First-principles data

We ran DFT (r2SCAN) on amorphous indium antimony oxide (In:Sb = 5:1 in atomic ratio) with interstitial hydrogen (-1 charge state, OH with O bonded to In×3 (2.21/2.24/2.47 Å), d(H···O) = 1.76 Å to the next O) (remark: a learned potential made the glass; this method's wavenumbers just missed their lab check) and found that its harmonic O-H stretch wavenumber is 3177 cm-1, its O-H bond length is 0.992 Å and its Bader charge of H is 0.61 e.
We ran DFT (r2SCAN) on a-SnO2 with interstitial H (-1 charge state, OH with O bonded to Sn×2 (2.08/2.12 Å), d(H···O) = 1.58 Å to the next O) (remark: a learned potential made the glass; this method's wavenumbers just missed their lab check) and found that its harmonic O-H stretch wavenumber is 2739 cm-1, its O-H bond length is 1.015 Å and its Bader charge of H is 0.67 e.
When interstitial H in amorphous In-Si oxide (In:Si = 14:1) (charge +1, as a hydroxyl whose O is bonded to In at 2.18 Å, In at 2.26 Å, In at 2.51 Å, with the next O 1.68 Å from H) is calculated with DFT (r2SCAN) (remark: a learned potential made the glass; this method's wavenumbers just missed their lab check), the harmonic O-H stretch wavenumber is 3080 cm-1, the O-H bond length is 0.996 Å and the Bader charge of H is 0.59 e.
When amorphous indium scandium oxide (In:Sc = 5:1 in atomic ratio) with interstitial hydrogen (-1 charge state, OH with O bonded to Sc×3 (2.13/2.15/2.57 Å), d(H···O) = 1.61 Å to the next O) is calculated with DFT (r2SCAN) (remark: a learned potential made the glass; this method's wavenumbers just missed their lab check), the harmonic O-H stretch wavenumber is 2873 cm-1, the O-H bond length is 1.007 Å and the Bader charge of H is 0.61 e.
We ran DFT (r2SCAN) on amorphous indium aluminum oxide (In:Al = 2:1 in atomic ratio) with interstitial hydrogen (-1 charge state, OH with O bonded to In×3 (2.18/2.19/2.59 Å), d(H···O) = 2.09 Å to the next O) (remark: a learned potential made the glass; this method's wavenumbers just missed their lab check) and found that its harmonic O-H stretch wavenumber is 3642 cm-1, its O-H bond length is 0.970 Å and its Bader charge of H is 0.60 e.
When hydrogen interstitial (H_i) in a-In-Ga-Zn-O with In:Ga:Zn = 2:3:1 (+1 charge state, OH with O bonded to Ga×2 (1.89/2.11 Å), d(H···O) = 2.44 Å to the next O) is calculated with DFT (r2SCAN) (remark: a learned potential made the glass; this method's wavenumbers just missed their lab check), the harmonic O-H stretch wavenumber is 3672 cm-1, the O-H bond length is 0.971 Å and the Bader charge of H is 0.60 e.
We ran DFT (r2SCAN) on amorphous indium titanium oxide (In:Ti = 5:1 in atomic ratio) with interstitial hydrogen (charge -1 (hydroxyl), O–Ti bond length 2.23 Å, O–In 2.28 and 2.34 Å, H to next O 1.76 Å) (remark: a learned potential made the glass; this method's wavenumbers just missed their lab check) and found that its harmonic O-H stretch wavenumber is 3378 cm-1, its O-H bond length is 0.981 Å and its Bader charge of H is 0.60 e.
We ran DFT (r2SCAN) on amorphous indium yttrium oxide (In:Y = 5:1 in atomic ratio) with interstitial hydrogen (charge -1 (hydroxyl), O–In bond lengths 2.24 and 2.27 Å, O–Y 2.39 Å, H to next O 1.9 Å) (remark: a learned potential made the glass; this method's wavenumbers just missed their lab check) and found that its harmonic O-H stretch wavenumber is 3534 cm-1, its O-H bond length is 0.973 Å and its Bader charge of H is 0.58 e.